First-principles data

| compound | space group | case | method | remark | result |
|---|---|---|---|---|---|
| As$_{4}$BrClI$_{2}$Se$_{4}$ | - | 2D sheet, +0.75% uniaxial strain along the shortest lattice vector | PBEsol | doubtful: the k-points may have missed a band edge, or a crossing of bands | electron effective mass m* 0.40 m0 |
| AuSb2 | Fm-3m | - | PBE | doubtful: the k-mesh, or the interpolation on it, may be too coarse | density of states N(E) averaged over approximately E$_{F}$ ± 0.2 eV 0.326 states/eV per atom; mean carrier speed at the Fermi energy 11.02 10⁵ m/s |